Calculated properties

GGA-PBE predicts that the hafnium zirconium niobium nitride Hf₂Zr₂NbN₅ in I4/mmm, no. 139 has a computed band gap of 0.00 eV. DFT-LDA gives rubidium tantalate (RbTaO₃) in Amm2, no. 38 a computed band gap of 2.09 eV. HSE06@PBE gives SnSi2O6 in C222 (+1% uniaxial strain along [010]) a computed band gap of 5.13 eV. GGA-PBE gives the tantalum tungsten molybdenum nitride TaWMo₂N₄ in P3m1, no. 156 (uniaxially strained by -1.5% along [0001]) a computed band gap of 0.00 eV. HSE predicts that La2ScAlO6 in P4/mmm has a computed band gap of 4.37 eV. As measured, CaTiO3 (orthorhombic, Pnma) has a band gap of 3.6 eV. GGA-PBE gives calcium titanate (CaTiO₃) in Pm-3m, no. 221 a computed band gap of 1.89 eV. In the lab, unstrained Nb3Ge (A15, Pm-3n) shows a band gap of 0 eV (a metal, no gap). DFT-LDA predicts that A15 niobium-germanium (biaxially strained by -2% in the (110) plane) has a computed band gap of 0.00 eV. HSE06@PBE gives the indium aluminum arsenide InAlAs₂ in Pmn2₁, no. 31 a computed band gap of 1.30 eV. GGA-PBE gives Cu2InScO4 in P312 a computed band gap of 1.17 eV. HSE predicts that Al₂B₃N₅ in Cm, no. 8 (biaxially strained by -3% in the (001) plane) has a computed band gap of 3.75 eV. HSE06@PBE predicts that zinc sulphate (ZnSO₄) in F-43m, no. 216 has a computed band gap of 6.21 eV. GGA-PBE predicts that GeOV₂ in Cmmm, no. 65 (at 16 GPa) has a computed band gap of 0.00 eV. PBE0@PBE predicts that a two-dimensional crystal of germanium monosulfide (GeS) (fixed GeSe cell) has a computed band gap of 3.02 eV. Experiment gives InGaZnO4 (R-3m) a band gap of 3.5 eV (single crystal). HSE03 predicts that InGaZnO4 in R3m has a computed band gap of 2.56 eV. r²SCAN gives EuAl2 in Fd-3m a computed band gap of 0.00 eV. In experiments on unstrained TiO2 (rutile, P42/mnm), the band gap is 3.02 eV (direct). GW (G0W0 from PBE) gives rutile titanium dioxide (biaxially strained by -1.5% in the (001) plane) a computed band gap of 3.19 eV. GW (G0W0 from PBE) predicts that AlGeHSr in P3m1, no. 156 has a computed band gap of 1.21 eV. r²SCAN predicts that Cd₃Mg₃S₅Se in P3m1, no. 156 (fixed Mg₃Zn₃S₅Se cell) has a computed band gap of 1.95 eV. r²SCAN predicts that the zinc bismuth antimonide Zn₄Bi₃Sb in P-6m2, no. 187 has a computed band gap of 0.00 eV. GGA-PBEsol gives AlAsBN in R3m, no. 160 (fixed GaBNAs cell) a computed band gap of 0.27 eV. When WO3 (P21/c) is measured, the band gap is 2.7 eV. GGA-PBEsol gives WO3 in P4/nmm a computed band gap of 0.55 eV. GGA-PBE gives Ge₂Ir₃Ni₅Si₆ in Pm, no. 6 (biaxially strained by -1% in the (001) plane) a computed band gap of 0.00 eV. HSEsol gives a sheet of HfTi2Se6 (+2.4% uniaxial strain in its plane, at right angles to a shortest lattice vector) (remark: doubtful: the step to a band edge, which was taken from another method's bands, may not hold here) a computed band gap of 0.22 eV. B3LYP gives Sc2GeHfO7 in Cm (+2% biaxial strain in the (001) plane) a computed band gap of 6.46 eV.